First-principles data

Rh2PtIn (1 0 0) surface in I4/mmm, #139, film thickness 4.0 Å; HISS; computed band gap 0.00 eV
Sc2TeSe in P-6m2, (11-20) surface, 3.9 Å film; WC; computed band gap 0.00 eV
ScZnSn (1 0 0) surface in Pnma, #62, film thickness 13.3 Å; HSE; computed band gap 0.00 eV
Ga6Sn (1 0 1) surface in P4/nbm, #125, film thickness 7.1 Å; HSE; computed band gap 0.00 eV
Cs2LuAgF6 (1 1 0) surface in Fm-3m, #225, film thickness 9.7 Å; N12-SX; computed band gap 3.85 eV
RuRh8 in I4/mmm, #139; TM; computed band gap 0.00 eV
Bi2Sb2S3Te3 in Pm, #6, atomically thin sheet, 1-layer-thick film; rVV10; computed band gap 0.64 eV
Al4PAsBiSb in Pm, #6; optPBE-vdW (remark: doubtful: the gap is so narrow that the bands may be crossed or inverted); computed band gap 0.09 eV